Simulation summary

When ZnSiN2 (P-6m2) is calculated with r²SCAN+D3(BJ), the formation energy is 0.31 eV/atom. When orthorhombic ordered Cd0.25Zn0.75S0.5Te0.5 (Cmm2, orthorhombic) ((010) plane strained biaxially by +2%) is calculated with Stillinger-Weber (force field), the energy relative to the unstrained cell is 7.805 meV/atom and the mean in-plane stress, positive in tension is 2.427 GPa. We ran PBE on HFeSe2 (Pnnm) (remark: doubtful) and found that its density of states within about 0.2 eV of the Fermi level is 0.427 states/eV per atom and its spin polarisation near the Fermi level is -1.76 %. When GeSi2O6 (C222) (at 12 GPa) is calculated with LDA, the calculated smallest direct gap is 5.332 eV. We ran WC on orthorhombic tantalum titanium silicide TaTi3Si4 (Pmmm, orthorhombic) (remark: doubtful: it includes the strain energy of another functional's geometry) and found that its formation energy is -0.52 eV/atom. We ran MACE-MPA-0 (machine-learned potential) on tetragonal intermetallic Hf2VRh (P4/mmm, tetragonal) (remark: without LO-TO splitting) and found that its highest zone-center phonon frequency is 219 cm-1. We ran PBE on Er2Fe6Co6P7 (P-6) and found that its volume is 11.9 Å³/atom. When trigonal ordered MoSe1.5Te0.5 (P-3m1, trigonal) is calculated with LDA (remark: doubtful: it includes the strain energy of another functional's geometry), the formation energy is -0.58 eV/atom. When trigonal titanium tungsten molybdenum sulfide TiW2MoS8 (P3m1, trigonal) (ε_[11-20] = +1.5%, uniaxial) is calculated with LDA, the density of states within about 0.4 eV of the Fermi level is 0.141 states/eV per atom. When a sheet of ordered MoSe0.5Te1.5 (uniaxial strain of -0.5% in the sheet plane, transverse to the shortest primitive vector) is calculated with PBEsol (remark: doubtful), the electron affinity is 3.63 eV. When tetragonal tungsten rhenium oxide WReO6 (P4/mmm, tetragonal) (ε_[001] = +3%, uniaxial) is calculated with AM05, the volume is 13.9 Å³/atom. We ran r²SCAN+rVV10 on rhombohedral intermetallic TaCu (R-3m, rhombohedral) and found that its density of states within about 0.2 eV of the Fermi level is 0.720 states/eV per atom. We ran PBE on rhombohedral ordered In0.8Al0.2Sb (R3m, rhombohedral) and found that its volume is 35.2 Å³/atom. When orthorhombic ordered Ba0.5Sr0.5F2 (Imma, orthorhombic) is calculated with SevenNet-0+D3(BJ) (machine-learned potential), the formation energy is -3.95 eV/atom. When monoclinic calcium indium oxide Ca2In2O5 (C2/c, monoclinic) is calculated with PBEsol, the density is 5.304 g/cm³, the mean distance to the nearest neighbour is 2.146 Å, the lattice constant a is 9.862 Å, the lattice constant b is 5.902 Å, the lattice constant c is 9.612 Å and the β of the conventional cell is 119.2 °. When NaScNb2O6 (P4/mmm) is calculated with MS2 (remark: doubtful: it includes the strain energy of another functional's geometry), the formation energy is -2.43 eV/atom. When tetragonal ordered ZnS0.5Se0.5 (P-4m2, tetragonal) is calculated with PBE, the lowest optical phonon at the zone centre (negative if imaginary) is 79.26 cm⁻¹, the mean electronic relative permittivity is 6.612 and the long-wavelength refractive index (mean over directions) is 2.571. We ran r2SCAN on monoclinic ordered Sn1.5GeSi0.5N4 (Pm, monoclinic) ((001) plane strained biaxially by -2%) and found that its volume is 13.8 Å³/atom. We ran EAM (force field) on tetragonal intermetallic Zr2Al (I4/mcm, tetragonal) ((001) plane strained biaxially by +1.6%) and found that its volume is 21.6 Å³/atom. We ran PBEsol on B1 HfC (ε_[001] = -1%, uniaxial) and found that its lowest optical phonon at the zone centre (negative if imaginary) is 452.5 cm⁻¹. When rhombohedral sodium titanium molybdenum oxide Na2TiMoO6 (R3, rhombohedral) is calculated with LDA, the mean electron effective mass is 0.83 m_e. When Sn3S5Se (P3m1) (-2.25% biaxial strain in the (0001) plane, other dimensions held) is calculated with r²SCAN+D3(BJ), the hole mass (harmonic mean over directions) is 0.518 m_e. When monoclinic ordered Ge0.5Si0.5AsCl (C2, monoclinic) is calculated with PBE+D3, the formation energy is -0.19 eV/atom. When tetragonal CaOsO2Te (P4/mmm, tetragonal) is calculated with SevenNet-0 (machine-learned potential), the formation energy is -0.90 eV/atom. We ran PBE+D3 on Se (P3121) (+1% uniaxial strain along [0001]) and found that its energy relative to the unstrained cell is 0.534 meV/atom and its uniaxial stress, positive in tension is 0.647 GPa. When Ti4Si3Ge (Cmmm) is calculated with PBE, the density of states within about 0.2 eV of the Fermi level is 0.558 states/eV per atom. We ran MACE-MPA-0 (machine-learned potential) on hexagonal ordered Pd2Ge0.5Si0.5 (P-6, hexagonal) (-2.25% (0001) biaxial strain, out-of-plane dimension fixed) and found that its energy relative to the unstrained cell is 18.39 meV/atom and its mean in-plane stress, positive in tension is -9.247 GPa. We ran PBE on monoclinic manganese iron boride MnFeB8 (P2/m, monoclinic) (ε_[001] = -3%, uniaxial) and found that its volume is 7.1 Å³/atom. We ran PBEsol on cubic intermetallic VGa3 (Pm-3n, cubic) (remark: not the ground state; doubtful) and found that its net magnetic moment is 0.55 μB/atom. We ran MACE-MPA-0 (machine-learned potential) on trigonal magnesium cadmium zinc oxide MgCdZnO3 (P3m1, trigonal) and found that its shear modulus (Hill average) is 27.38 GPa, its Young's modulus (Hill average) is 75.53 GPa, its elastic constant C11 is 142.6 GPa, its elastic constant C12 is 79.53 GPa, its elastic constant C13 is 82.20 GPa and its elastic constant C33 is 168.5 GPa. When rhombohedral intermetallic Zn5Sn (R32, rhombohedral) is calculated with PBE, the density of states within about 0.2 eV of the Fermi level is 0.264 states/eV per atom. We ran r2SCAN on trigonal AlBNP (P3m1, trigonal) (with the lattice vectors of AlBNAs) and found that its elastic constant C33 is 320.0 GPa, its elastic constant C44 is 87.35 GPa, its Poisson's ratio (Hill average) is 0.151, its longitudinal speed of sound in a polycrystal is 10.10 km/s, its transverse speed of sound in a polycrystal is 6.473 km/s and its elastic Debye temperature is 915.5 K.